Computed values

4H-SiC [P63mc], Cl on C's site next to interstitial O, 4H polytype, charge 0, spin 1/2, on the quasi-cubic site of C, about Cs symmetry, nucleus: C with 4 Si at 1.85 to 1.89 Å, 1.85 Å from the atom with the most spin, mean of 2 alike | r²SCAN on HSE06 geometries (remark: in a test radical the isotropic part was over 25% off the all-electron value) | isotropic ¹³C hyperfine coupling constant 62.8 MHz | dipolar part of the ¹³C hyperfine interaction, (A∥ − A_iso)/2 1.91 MHz
2-atom copper nucleus on α-cristobalite SiO2(101) bearing 4.9 single (non-geminal) silanols per nm², lowest heaped or upright form | r²SCAN+rVV10 | smallest Cu-Cu separation within the cluster 2.20 angstrom | shortest bond length to surface O 1.95 angstrom | Bader net charge on the supported cluster (positive = electron-deficient) 0.12 e | net Hirshfeld spin moment of the cluster 0.0 μB | cluster adhesion energy referenced to the unrelaxed gas-phase cluster in its supported shape (positive means bound) 1.39 eV
reaction [ZrF2(H2O)6]²⁺(aq) + F⁻(aq) ⇌ [ZrF3(H2O)5]⁺(aq) + H2O | r²SCAN-D4/SMD//B3LYP-D4 with no outer waters (remark: the same calculation in ωB97M-V/SMD missed its lab check; the method's mean absolute error on like measurements is 8.8 log units) | decadic logarithm of the complexation constant at 25 °C 23.0
indium gallium zinc oxide (InGaZnO4) [P2/m, No. 10], Zn-on-Ga antisite defect, Ga and Zn ordered in rows, charge 0, spin 1/2, about Cs symmetry, nucleus: O with 1 Ga at 1.94 Å and 2 Zn at 2.07 Å, with the most spin | HSE | isotropic ¹⁷O hyperfine constant A_iso -53.1 MHz | axial component of the ¹⁷O hyperfine tensor, (A∥ − A_iso)/2 -120 MHz | electric quadrupole interaction constant eQV_zz/h of O-17 -12.3 MHz | asymmetry parameter η 0.20 | Voronoi atomic spin population ρ 0.782 electrons | s-projected spin magnetization within the atom's PAW sphere 0.012 electrons
C on S's site in free-standing monolayer 1T-PtS2 | HSE (remark: such sites, shapes and spins missed their lab check) | total spin moment, charge state -1 1 μB | nearest-neighbor distance of the C atom (to Pt) in the -1 charge state 2.07 angstrom | Bader charge of the C atom in charge state -1 -0.31 e
N substituting for one Zr atom at a depth of 1.1 Å in Si-terminated ZrSi2(021), axes c < a < b, N relaxes off the site | rev-vdW-DF2 (remark: metastable, as a structure with a displaced host atom lies lower) | vertical position of N above the clean surface's outermost atoms 0.29 angstrom | N displacement from the ideal lattice site 2.39 angstrom | nearest-neighbor N–Si distance 1.73 angstrom | Bader effective charge of N -2.00 e | maximum host-atom displacement 0.35 angstrom
elemental silicon-I, substitutional Au dopant paired with a substitutional C dopant, charge -1, spin 1, about C3v symmetry, nucleus: Si with 4 Si at 2.36 Å, 7.69 Å from the atom with the most spin, mean of 6 alike | PBEsol on HSE06 geometries | Voronoi atomic spin population ρ 0.016 electrons
amorphous indium gallium oxide with an atomic In:Ga ratio of 3:1, In atom (with a share of the trapped electrons; neighbours O at 2.10, 2.14, 2.19, 2.21 and 2.32 Å; nearest metal In at 3.00 Å; 2.23 Å from the defect) at an O vacancy (charge 0; the missing O was bonded to 3 In; nearest metals In at 1.8 Å, In at 2.2 Å, In at 2.3 Å, In at 2.8 Å and Ga at 3.8 Å) | HSE06 on r²SCAN geometries (remark: such values missed their lab check, which had only other elements; a learned potential made the glass) | ¹¹⁵In nuclear quadrupole coupling constant (C_Q) -177 MHz | electric field gradient asymmetry parameter 0.42
otherwise clean Ge(001)-(2×1) with the first atom dimerised to one As atom, reaction H* + H* → H2(g) (recombinative desorption) at neighbouring atoms of two dimers in one row (Ge-H and Ge-H), 2.56 nm² cell | transition-state theory on HSE06-D3(BJ)//r²SCAN+rVV10 (remark: r2SCAN+rVV10 missed its lab check on barriers) | decadic logarithm of the kinetic constant for passing over the barrier, k in s⁻¹, at 300 °C -1.1 | decadic logarithm of the kinetic constant for passing over the barrier, k in s⁻¹, at 400 °C 1.1 | decadic logarithm of the kinetic constant for passing over the barrier, k in s⁻¹, at 500 °C 2.7
amorphous In-Ga-Zn-O (In:Ga:Zn = 2:1:1), O atom (bonded to 2 In and 2 Zn; 3.83 Å from the defect) at interstitial H (charge +1; as a hydroxyl; nearest metals Zn at 2.5 Å, In at 2.5 Å, In at 2.6 Å, Ga at 2.7 Å and In at 3.1 Å) | r²SCAN (remark: such values missed their lab check; a learned potential made the glass) | ¹⁷O QCC (C_Q) 1.76 MHz | electric field gradient asymmetry parameter 0.49
adsorbate-free Cu(111), O atom (bonded to C, and to Cu of the surface; accepting an H bond from O) of intact adsorbed acetylacetone (enol), coverage 1.14 per nm² | PBEsol ΔSCF on r²SCAN+rVV10 geometries (remark: not checked against measurements) | core-level O 1s binding-energy shift (relative to O bonded to C in gaseous Hacac, after adding the adsorbate-free surface's work function) -1.06 eV
wurtzite AlN [P63mc], S on N's site | DD-RSH-CAM (remark: this charge state isn't settled) | closest sulfur–aluminum distance, charge state -1 2.21 angstrom | Δr(S) from the lattice site, q = -1 0.13 angstrom
bixbyite diindium trioxide [Ia-3, No. 206], Mg on the In site paired with an O vacancy, charge +1, on the In site with 6 O at 2.13 to 2.23 Å | r²SCAN (remark: such values missed their lab check) | initial-state ΔBE(O 1s) vs. defect-free crystal (single atom at r = 2.0 Å from defect center) 0.35 eV | initial-state ΔBE(O 1s) vs. defect-free crystal (single atom at r = 2.1 Å from defect center) -0.03 eV | initial-state ΔBE(O 1s) vs. defect-free crystal (single atom at r = 2.5 Å from defect center) -0.08 eV | initial-state ΔBE(O 1s) vs. defect-free crystal (single atom at r = 2.7 Å from defect center) -0.15 eV | initial-state ΔBE(O 1s) vs. defect-free crystal (single atom at r = 3.2 Å from defect center) -0.15 eV | initial-state ΔBE(O 1s) vs. defect-free crystal (single atom at r = 3.4 Å from defect center) 0.82 eV
polar orthorhombic (Pca21) Hf0.5Zr0.5O2 with Ti on 6.25% of the cation sites, (001) film at -1% biaxial strain, one quasi-random Hf15Zr15Ti2O64 cell, uniform polarization reversal through the tetragonal structure | GGA-PBEsol (remark: the same calculation in r2SCAN+rVV10 missed its lab check; real films switch at far lower fields) | intrinsic coercive field from max. dE/dP along the path, forward switching 13.4 MV/cm | theoretical intrinsic coercivity from the steepest slope of the polarization-reversal path, backward 23.8 MV/cm
2H-MoS2 (P63/mmc) with Nb on 12.5% of the Mo sites (2.3×10²¹ cm⁻³), bulk layered crystal, periodic array of neutral dopants, at the undoped r2SCAN+rVV10 lattice, no spin-orbit coupling | TASK on r²SCAN+rVV10 geometries (remark: not checked against measurements) | doping-induced shift of the lowest level of the split conduction band edge 0.072 eV | Bloch spectral weight of the lowest-lying level of the split CB edge 69 % | energy shift on doping of the second-lowest component of the split conduction band minimum 0.137 eV | unfolding weight of the second CBM sublevel in order of increasing energy 18 %
Ga2O3 (amorphous), O atom (of those within 4 Å) whose 1s level changes most at an O vacancy (charge +2) | LAK with a full core hole on r²SCAN geometries (remark: such values missed their lab check; a learned potential made the glass; some sites aren't minima in HSE06; some sites include a lasting rearrangement of the glass) | shift in the centre of gravity of the O K-edge absorption with respect to the same atom in the absence of the defect, mean across 16 sites -0.13 eV | ΔE_centroid (O K-edge XAS, same atom with defect minus without, min over 16 sites) -0.54 eV | defect-induced shift of the O K-edge XAS centroid for the same atom (highest of 16 sites) 0.56 eV | 1σ scatter of the O K-edge XAS center-of-gravity shift over 16 sites 0.31 eV
the reaction BH2N(CH3)2* → BHN(CH3)2* + H* on Mo(321) | r²SCAN+rVV10//rev-vdW-DF2 (remark: the same calculation in rev-vdW-DF2 missed its lab check) | activation barrier relative to the adsorbed reactant 0.21 eV | energy of the activated complex relative to the reactant in the gas phase -2.45 eV
aqueous conversion of [MoO2(C4H3O6)(OH)(H2O)]²⁻ (distorted octahedral, singlet, ligand bound by 1 alcohol O and 1 carboxyl O, protonated at alcohol O) to [MoO2(C4H3O6)(OH)]²⁻ (octahedral, singlet, ligand bound by 1 alcohol O, 1 alcohol OH and 1 carboxyl O, protonated at coordinated alcohol O), balanced by liquid water; ligand, in any protonation state: L-tartrate | r²SCAN-D4/SMD//B3LYP-D4 with no outer waters (remark: not checked against measurements) | ΔG° at 25 °C 4.9 kJ/mol
silylation channel of the gas-phase RuCl2(CO)3 + SiH4 reaction leading to Ru(SiH3)Cl(CO)3 + HCl | CCSD(T)//ωB97X-D3(BJ) (remark: not checked against measurements) | enthalpy change of the reaction at 298 K -44.7 kJ/mol
monoclinic hafnium(IV) oxide, Br on the O site, in its lowest form at each charge | HSE (remark: not checked against measurements) | thermodynamic transition level ε(+3/+1) relative to the valence band maximum at a hydrostatic volumetric strain of -1.5% 0.872 eV | thermodynamic transition level ε(+3/+1) relative to the valence band maximum at a hydrostatic volumetric strain of +1.5% 0.973 eV | ε(+3/+1) − E_VBM at -2% biaxial (001) strain 1.061 eV | ε(+3/+1) − E_VBM at +2% biaxial (001) strain 0.865 eV | thermodynamic transition level ε(+3/+1) relative to the valence band maximum, uniaxial stress along [100] giving -1% strain 0.909 eV | thermodynamic transition level ε(+3/+1) relative to the valence band maximum, uniaxial stress along [100] giving +1% strain 0.932 eV
amorphous Al2O3 surface with an OH density of 7.2 nm⁻², reaction [C6H6N]* + HfCl4 → Cl* + [C6H6N]HfCl3 at a full inhibitor layer of aniline (bound by aniline + OH* → C6H6N* + H2O; 4.5 per nm²), 1.11 nm² cell | r²SCAN+rVV10 (remark: not checked against measurements; one patch of a glass that a learned potential made; the slab has a lower form) | ΔE, separated reactants → separated products 0.57 eV
the gas-phase reaction S(OH) → S + OH | a collision-limit estimate on ωB97M(2)//PBE0-D3(BJ) (remark: not checked against measurements) | upper bound on log10(k∞/s⁻¹) at 200 °C -19.5 | upper bound on log10(k∞/s⁻¹) at 300 °C -13.3 | upper bound on log10(k∞/s⁻¹) at 400 °C -9.0
ZrO2 (polar orthorhombic Pca2₁) doped with Ba on 3.12% of the cation sublattice and charge-balanced by vacancies on 1.56% of O sites, clamped to the polar phase's (111) plane at +1% biaxial strain, in its own lowest orientation, one quasi-random Zr31BaO63 cell | GGA-PBEsol (remark: not checked against measurements) | energy above the polar Pca2_1 film 0.0 meV per formula unit
gas-phase electron-impact dissociative ionization e + C2HF → CF⁺ + CH + 2e, parent molecule: fluoroacetylene | r²SCAN-D4//ωB97X-D3(BJ) | thermochemical threshold at 0 K 17.03 eV
hydrogen-decorated oxygen vacancy close to the a-Al2O3/bixbyite-In2O3(001) interface, 0.1 Å into the amorphous Al2O3 from interface 1 | HSE (remark: one site in one model; a nearby site is lower; a lower state of another sort isn't counted; a lower structure may be missing; the passivant doesn't stay bonded at the defect; not checked against measurements) | passivation energy E_pass relative to H2 molecules at EF = E_VBM + Eg/2 of bixbyite In2O3 (< 0 if exothermic) -1.69 eV
amorphous silicon oxyfluoride (SiOF) whose F atomic fraction is 7% (represented by Si36F8O68), reaction Si-O + H2O → Si-OH + H-O of one molecule with one Si-O bond, at one 1.62 Å bond picked as typical, with the attacked Si bonded to 4 O, and the leaving O to 2 Si at an angle of 135° to the bond | PBE0-D3(BJ) on r²SCAN+rVV10 geometries (remark: barely checked against measurements; the glass is a bond-switching model; probably about 0.2 eV too low, to judge by coupled cluster on molecules) | ΔE‡ (relative to the separated gas molecule and glass) 1.40 eV | energy barrier relative to the most stable pre-reaction complex at the bond 1.79 eV
amorphous Ga-Zn oxide (Ga:Zn = 1:1), O atom (bonded to 2 Ga and 2 Zn; 2.83 Å from the defect) at an O vacancy (charge 0; the missing O was bonded to 1 Ga and 3 Zn; nearest metals Ga at 1.6 Å, Zn at 1.8 Å, Zn at 2.5 Å, Zn at 2.7 Å and Ga at 3.6 Å) | HSE06 on r²SCAN geometries (remark: such values missed their lab check; a learned potential made the glass) | ¹⁷O QCC (C_Q) 3.72 MHz
the aqueous cleavage of the Si-H bond of Si(SiH3)3-H (a cluster model of silicon) by H3PO4, 3 further explicit waters, etchant at 1 mol/L, direct path with no adduct | LC-ωPBE-D3(BJ)/SMD//B3LYP-D4 (remark: this method missed its lab check) | ΔG(separated reactants → reactant complex) at 25 °C 23.5 kJ/mol | relative Gibbs free energy of the TS for Si–O formation, Si–H cleavage and 2 H transfers at 25 °C (separated reactants = 0) 115.0 kJ/mol | Gibbs free energy of the product complex relative to the separated reactants at 25 °C -21.9 kJ/mol
W native oxide (a-WO3 model, OH coverage 4.1 nm⁻²) versus a-SiO2 (OH coverage 4.1 nm⁻²), initial uptake of tricarbonyl(trimethylenemethane)ruthenium after the inhibitor trimethoxy(propyl)silane (100 Pa; a layer with a one-molecule gap in each cell wherever it stays), precursor at 10 Pa | transition-state theory on optB88-vdW//r²SCAN+rVV10 (no better than guessing on published processes) (remark: r2SCAN+rVV10 missed its lab check on sticking probabilities; first steps on ideal surfaces, not a film's selectivity; one patch of a glass that a learned potential made; the limits are for a further step that takes 1 s or no time; the reference surface relaxed to a lower form; the slab has a lower form; this approach missed its lab check on selectivity; uptake on oxidised W is rough) | lower bound on log₁₀(r_W,ox/r_SiO2) for oxidized W at 150 °C -5.7 | lower bound on log₁₀(r_W,ox/r_SiO2) for oxidized W at 250 °C -2.3 | lower bound on log₁₀(r_W,ox/r_SiO2) for oxidized W at 350 °C -4.0 | upper limit of the common logarithm of the ratio of the uptake rate on oxidized tungsten to that on SiO2 at 150 °C 0.4 | upper limit of the common logarithm of the ratio of the uptake rate on oxidized tungsten to that on SiO2 at 250 °C 9.2 | upper limit of the common logarithm of the ratio of the uptake rate on oxidized tungsten to that on SiO2 at 350 °C 7.9
Os [P63/mmc], free-standing 0.64 nm diameter [0001] nanowire, 10 atoms per repeat, 300 K, current along the wire | PBEsol on rescaled r²SCAN geometries (remark: not checked against measurements; functionals differ widely on its moments) | ballistic conductance for a Fermi level shift of -0.2 eV 8.39 G₀ | ballistic conductance for a Fermi level shift of -0.1 eV 7.68 G₀ | ballistic conductance for a Fermi level shift of +0.1 eV 5.99 G₀ | ballistic conductance for a Fermi level shift of +0.2 eV 6.35 G₀
gas-phase protolysis MoOCl4 + (CH3)3CNH2 → MoO((CH3)3CNH)Cl3 + HCl | PW6B95-D3(BJ)//ωB97X-D3(BJ) (remark: the same calculation in ωB97M-V missed its lab check on activation energies) | activation enthalpy ΔH‡ at 298 K for the singlet pathway from isolated reactants 24.3 kJ/mol
electron-attachment-induced dissociation of gaseous InBr into In⁻ and a neutral bromine atom | ωB97M-V//ωB97X-D3(BJ) (remark: not checked against measurements; an atom's spin-orbit lowering may be too small) | thermochemical threshold at 0 K 3.54 eV